Calculated properties

At the rev-vdW-DF2 level, Ca2SnPCl3 (P4/mmm) (on the lattice of Ca2SnPBr3) (remark: doubtful: the k-mesh, or the interpolation on it, may be too coarse) shows a density of states N(E) averaged over approximately EF ± 0.2 eV of 0.111 states/eV per atom.
At the revPBE level, TiMo (Pm-3m) shows a calculated VBM–CBM gap of 0.00 eV.